DFT results

trigonal ordered Hg₀.₅Zn₀.₅Se in P-3m1, trigonal was studied in r2SCAN+D3(BJ), where its a equals 4.243 Å, its c-axis lattice parameter equals 13.19 Å, its ρ equals 6.848 g/cm^3, its mean nearest-neighbour distance equals 2.545 Å and its shortest Hg nearest-neighbor distance equals 2.587 Å. Within PBE+D3(BJ), orthorhombic ordered W₀.₇₅Mo₀.₂₅S₂ in Pmm2, orthorhombic ((010) plane strained biaxially by -1.5%) is found to have an a of 3.105 Å, a b-axis length of 12.18 Å, a c-axis lattice parameter of 5.379 Å, a ρ of 7.380 g/cm^3, a mean nearest-neighbour distance of 2.395 Å and a shortest bond length from W to its first coordination sphere of 2.391 Å. orthorhombic NbCoAl in Amm2, orthorhombic (uniaxial [010] strain of +1%) was studied in PBEsol, where its a equals 7.854 Å, its b-axis length equals 5.027 Å, its c-axis lattice parameter equals 8.357 Å, its ρ equals 7.200 g/cm^3, its mean nearest-neighbour distance equals 2.480 Å and its shortest bond length from Nb to its first coordination sphere equals 2.665 Å. Within PBEsol, a freestanding sheet of CdMnCl₄ is found to have an a of 3.715 Å, a b-axis length of 6.466 Å, a mean nearest-neighbour distance of 2.537 Å, an out-of-plane distance between the outermost atoms of 2.845 Å, a shortest bond length from Cd to its first coordination sphere of 2.608 Å and a largest Cd–ligand distance in the first coordination shell of 2.625 Å.